- LiLa2LuSi2O8F2 [P-1]: r2SCAN mean atomic volume 13.0 Å3/atom